Within r2SCAN molecular dynamics, the recoil ejection of SiBr from the surface of (111)-oriented Si slab terminated with one H per top atom and then given 7.8 Br-for-H substitutions per nm² (one run with SiBr recoiling as a unit at an initial 16.16 eV along the outward normal, bound to the surface by 3 Si–Si bonds, its Si starting 2.23 Å below the uppermost atom, 1.15 nm² supercell at 0 K) is found to have a largest displacement in the slab (as the SiBr comes clear) of 0.50 Å.